Computed values

Co2NiCuO4 (P2/m) / SevenNet-l3i5 (machine-learned potential) (remark: without LO-TO splitting) / highest Γ-point phonon frequency 627 1/cm